Computed values

According to BEEF-vdW on rescaled rev-vdW-DF2 geometries, Ga in place of one Si atom in the top plane of the Ru/Si-terminated CsCl-type RuSi(110) surface (remark: the same calculation in rev-vdW-DF2 missed its lab check on pure metals) has a formation energy of substitutional Ga at the Si site relative to GaH3(g) − 3/2 H2(g) and Si(s) of -1.48 eV and a segregation energy E_seg with respect to the same type of site at a depth of 4.2 Å (negative if this site is favoured) of -0.62 eV.

At the BEEF-vdW on rescaled rev-vdW-DF2 geometries level, As in place of one Mo atom 2.4 Å below the Si-terminated hexagonal MoSi2(10-11) surface (remark: the same calculation in rev-vdW-DF2 missed its lab check on pure metals; metastable, as a structure with a displaced host atom lies over 1 eV lower) shows a formation energy of substitutional As at the Mo site relative to AsH3(g) − 3/2 H2(g) and Mo(s) of 3.36 eV and a segregation energy E_seg with respect to the same type of site at a depth of 4.6 Å (negative if this site is favoured) of -0.84 eV.

At the rev-vdW-DF2 level, S substituting for one Si atom at a depth of 1.5 Å in Si-terminated CoSi2(111) (remark: this method missed its lab check on pure metals; the thin clean slab is slightly more stable with its upper planes slid) shows an incorporation energy of S in place of Si (vs. gaseous H2S less H2 for S, crystalline Si for the removed atom) of 0.67 eV and a segregation energy E_seg with respect to the same type of site at a depth of 6.1 Å (negative if this site is favoured) of -0.11 eV.

At the rev-vdW-DF2 level, one Zn atom filling a monovacancy 1.2 Å beneath the Rh(110) surface (remark: this method missed its lab check on pure metals) shows a substitution energy E_sub (Zn on the Rh site, elemental solid reference states) of -0.68 eV and a segregation energy E_seg with respect to the same type of site at a depth of 5.2 Å (negative if this site is favoured) of -0.21 eV.

According to BEEF-vdW on rescaled rev-vdW-DF2 geometries, Al substituting for one Nb atom at a depth of 1.2 Å in Si-terminated NbSi2(10-12) (remark: the same calculation in rev-vdW-DF2 missed its lab check on pure metals) has a substitution energy E_sub (Al on the Nb site, elemental solid reference states) of 1.54 eV and a segregation energy E_seg with respect to the same type of site at a depth of 4.1 Å (negative if this site is favoured) of -1.55 eV.

According to r2SCAN+rVV10 on rescaled rev-vdW-DF2 geometries, one W atom filling a monovacancy 2.1 Å beneath the Ru(0001) surface (remark: the same calculation in rev-vdW-DF2 missed its lab check on pure metals) has a substitution energy E_sub (W on the Ru site, elemental solid reference states) of -0.61 eV and a segregation energy E_seg with respect to the same type of site at a depth of 4.2 Å (negative if this site is favoured) of -0.46 eV.

At the rev-vdW-DF2 level, substitutional Hf at the Co site 2.1 Å below the Al/Co-terminated CoAl(110) surface (remark: this method missed its lab check on pure metals) shows an E_f(Hf_Co) vs. solid Hf and FM bulk Co of 1.09 eV and a segregation energy E_seg with respect to the same type of site at a depth of 4.1 Å (negative if this site is favoured) of -1.52 eV.

At the RPBE on rescaled rev-vdW-DF2 geometries level, Si in place of one N atom in the top plane of the N-terminated ε-TaN(10-11) surface (Si relaxes off the site) (remark: the same calculation in rev-vdW-DF2 missed its lab check on pure metals; metastable, as the impurity lies lower away from the site) shows a substitution energy (Si taken from solid Si, N returned to gaseous NH3 minus 3/2 H2) of 1.40 eV and a segregation energy E_seg with respect to the same type of site at a depth of 4.8 Å (negative if this site is favoured) of -3.52 eV.

According to RPBE on rescaled rev-vdW-DF2 geometries, Al-terminated Al3Ta(110) with one Ta atom replaced by Al at a depth of 1.3 Å (remark: the same calculation in rev-vdW-DF2 missed its lab check on pure metals) has a substitution energy E_sub (Al on the Ta site, elemental solid reference states) of 1.41 eV and a segregation energy E_seg with respect to the same type of site at a depth of 4.0 Å (negative if this site is favoured) of -0.46 eV.

At the rev-vdW-DF2 level, one Br atom filling a monovacancy 2.5 Å beneath the Cu(110) surface (remark: this method missed its lab check on pure metals) shows a substitution energy of Br for Cu (Br referenced to gas-phase HBr minus ½ H2, Cu to solid Cu) of 2.08 eV and a segregation energy E_seg with respect to the same type of site at a depth of 3.7 Å (negative if this site is favoured) of -0.09 eV.

According to rev-vdW-DF2, As in place of one Si atom 0.7 Å below the Si/Ti-terminated TiSi(210) surface (axes b < c < a) (remark: this method missed its lab check on pure metals) has a formation energy of substitutional As at the Si site relative to AsH3(g) − 3/2 H2(g) and Si(s) of -1.15 eV and a segregation energy E_seg with respect to the same type of site at a depth of 5.0 Å (negative if this site is favoured) of -0.57 eV.

At the rev-vdW-DF2 level, F substituting for one Al atom in the top layer of Al/Ru-terminated RuAl(110) (F relaxes off the site) (remark: this method missed its lab check on pure metals) shows a substitution energy of F for Al (F referenced to gas-phase HF minus ½ H2, Al to solid Al) of 2.09 eV and a segregation energy E_seg with respect to the same type of site at a depth of 4.2 Å (negative if this site is favoured) of -3.57 eV.

At the BEEF-vdW on rescaled rev-vdW-DF2 geometries level, one Mo atom filling a monovacancy 2.2 Å beneath the Ti(0001) surface (remark: the same calculation in rev-vdW-DF2 missed its lab check on pure metals; magnetic, but relaxed without spin) shows a substitution energy E_sub (Mo on the Ti site, elemental solid reference states) of 0.40 eV.

At the RPBE on rescaled rev-vdW-DF2 geometries level, As in place of one Mo atom in the top plane of the Mo(100) surface (remark: the same calculation in rev-vdW-DF2 missed its lab check on pure metals; run without spin, though it may be magnetic; metastable, as the impurity lies lower away from the site) shows a formation energy of substitutional As at the Mo site relative to AsH3(g) − 3/2 H2(g) and Mo(s) of -2.29 eV and a segregation energy E_seg with respect to the same type of site at a depth of 4.6 Å (negative if this site is favoured) of -2.75 eV.

At the BEEF-vdW on rescaled rev-vdW-DF2 geometries level, substitutional Ru at the Ir site 4.4 Å below the Al/Ir-terminated IrAl(110) surface (remark: the same calculation in rev-vdW-DF2 missed its lab check on pure metals) shows a substitution energy E_sub (Ru on the Ir site, elemental solid reference states) of 0.11 eV.

According to rev-vdW-DF2, S in place of one Rh atom 2.3 Å below the Al/Rh-terminated RhAl(110) surface (S relaxes off the site) (remark: this method missed its lab check on pure metals) has an incorporation energy of S in place of Rh (vs. gaseous H2S less H2 for S, crystalline Rh for the removed atom) of 2.66 eV and a segregation energy E_seg with respect to the same type of site at a depth of 4.3 Å (negative if this site is favoured) of -0.89 eV.